1. amorphous InGaZnO4 (cooled at 270 K/ps), Zn atom (bonded to 4 O at 1.92 to 2.02 Å), defect-free, quenched sample 8: LAK on r2SCAN geometries (remark: such values missed their lab check; a learned potential made the glass) ⁶⁷Zn quadrupolar coupling constant C_Q 17.5 MHz